K3RbSeTe4 (Imm2) (-0.5% biaxial strain in the (001) plane) was studied in HSE06, where its calculated E_gap equals 1.2 eV.